Simulation summary

Crystal	Space group	System	Theory	Remark	Result
C3 Cu2 S3	P-1, No. 2	Ru substitutional on Cu (site 2 of 3), with 25% ruthenium	PBEsol+DMFT	-	largest lasting moment of a d shell in the paramagnet 0.354 μB; largest instantaneous moment of a d shell 1.520 μB
Al1 Co1 Pd1 Sc1	F-43m, No. 216	neutral Co antisite on the Al site, 32-atom simulation cell	PBEsol+DMFT	-	largest lasting moment of a d shell in the paramagnet 1.820 μB; largest instantaneous moment of a d shell 1.952 μB
Co1 P1 Sc1	Pnma, No. 62	-	PBEsol+DMFT	-	largest lasting moment of a d shell in the paramagnet 0.213 μB; largest instantaneous moment of a d shell 1.397 μB; mass enhancement of the quasiparticles 1.292
tetragonal SrRuO3	I4/mcm, No. 140	-	PBEsol+DMFT	-	largest lasting moment of a d shell in the paramagnet 1.189 μB; largest instantaneous moment of a d shell 1.841 μB
Cu1 S1	F-43m, No. 216	-	PBEsol+DMFT	-	largest lasting moment of a d shell in the paramagnet 0.030 μB; largest instantaneous moment of a d shell 0.556 μB; mass enhancement of the quasiparticles 1.037
Co3 Ni5 Ru2	P3m1, No. 156	Pt substitutional on Ni (site 4 of 5), with 20% platinum	PBEsol+DMFT	-	largest lasting moment of a d shell in the paramagnet 1.149 μB; largest instantaneous moment of a d shell 1.733 μB
Al1 Mn8 Zr3	P3m1, No. 156	-	PBEsol+DMFT	-	largest lasting moment of a d shell in the paramagnet 0.828 μB; largest instantaneous moment of a d shell 2.207 μB
As2 Cs1 Ru2	I4/mmm, No. 139	-	PBEsol+DMFT	-	largest lasting moment of a d shell in the paramagnet 0.129 μB; largest instantaneous moment of a d shell 1.499 μB; mass enhancement of the quasiparticles 1.184
Mn1 Sb4 Se7	C2/m, No. 12	-	PBEsol+DMFT	not the ground state	largest lasting moment of a d shell in the paramagnet 4.795 μB; largest instantaneous moment of a d shell 4.816 μB
Sc3MnS4	Pm-3m	-	PBEsol+DMFT	-	largest lasting moment of a d shell in the paramagnet 3.935 μB; largest instantaneous moment of a d shell 3.998 μB
Al2 Cr2 V3	R-3m, No. 166	-	PBEsol+DMFT	-	largest lasting moment of a d shell in the paramagnet 0.828 μB; largest instantaneous moment of a d shell 2.199 μB
Br2 Cl2 Mn1	P-1, No. 2	Nb substitutional on Mn, on 1 of 6 sublattice sites	PBEsol+DMFT	-	largest lasting moment of a d shell in the paramagnet 4.165 μB; largest instantaneous moment of a d shell 4.259 μB